Computed values

Crystal & Symmetry & Case & Method & Remark & Result \\
\hline
Zr2AgAl & P4/mmm & - & PET-OMAD-S (machine-learned potential) & - & lowest Γ-point phonon frequency excluding acoustic modes (imaginary reported as negative) 103.6 cm^-1 \\
CmCo$_2$ & Fd$\bar{3}$m & - & r²SCAN & not the ground state & lowest Γ-point phonon frequency excluding acoustic modes (imaginary reported as negative) 92.47 cm^-1 \\
PtN2 & Pa-3 & - & r²SCAN+D3(BJ)-ATM & - & lowest Γ-point phonon frequency excluding acoustic modes (imaginary reported as negative) 180.6 cm^-1; one-third of the trace of the high-frequency dielectric tensor 17.49; polarization-averaged long-wavelength refractive index 4.183; optical birefringence (extraordinary minus ordinary) 0.000 \\
Ag$_2$HgGeTe$_4$ & I$\bar{4}$ & (001) plane strained biaxially by -1.5% & SG4 & - & lowest Γ-point phonon frequency excluding acoustic modes (imaginary reported as negative) 19.16 cm^-1 \\
LaYFe$_2$Ge$_2$Si$_4$ & Amm2 & - & r²SCAN & - & lowest Γ-point phonon frequency excluding acoustic modes (imaginary reported as negative) 95.05 cm^-1 \\
LaRhF6 & R-3 & on the lattice of YRhF6 & r²SCAN & - & lowest Γ-point phonon frequency excluding acoustic modes (imaginary reported as negative) 104.8 cm^-1; one-third of the trace of the high-frequency dielectric tensor 2.735; polarization-averaged long-wavelength refractive index 1.654; optical birefringence (extraordinary minus ordinary) 0.024 \\
Cd2PtAg & P4/mmm & - & PET-MAD-S 1.6 (machine-learned potential) & - & lowest Γ-point phonon frequency excluding acoustic modes (imaginary reported as negative) 65.49 cm^-1 \\
In$_3$GaAl$_2$As$_6$ & P3m1 & - & PET-MAD-S 1.6+D3(BJ) (machine-learned potential) & - & lowest Γ-point phonon frequency excluding acoustic modes (imaginary reported as negative) 31.41 cm^-1; average lattice thermal conductivity at room temperature 16.82 W/mK; 300 K lattice thermal conductivity (LTC) transverse to the c axis 19.45 W/mK; c-axis lattice thermal conductivity at room temperature 11.56 W/mK; average lattice thermal conductivity of the isotopically pure crystal at room temperature 16.90 W/mK \\
Li$_2$PtO$_3$ & C2/m & +1.5% [100] uniaxial strain & GGA-PBEsol & - & lowest Γ-point phonon frequency excluding acoustic modes (imaginary reported as negative) 122.8 cm^-1; one-third of the trace of the high-frequency dielectric tensor 5.492; polarization-averaged long-wavelength refractive index 2.343 \\
Fe2BiSbO8 & Immm & +1.6% uniaxial strain along [100] & r²SCAN & - & lowest Γ-point phonon frequency excluding acoustic modes (imaginary reported as negative) 72.88 cm^-1 \\
Cd$_2$Sn$_2$AsSb$_3$ & C2 & +1.5% [100] uniaxial strain & GAM & - & lowest Γ-point phonon frequency excluding acoustic modes (imaginary reported as negative) 38.67 cm^-1 \\
Hf$_3$ZrCN$_3$ & Pm$\bar{3}$m & (110) plane strained biaxially by +0.8% & GGA-PBEsol & - & lowest Γ-point phonon frequency excluding acoustic modes (imaginary reported as negative) 148.4 cm^-1 \\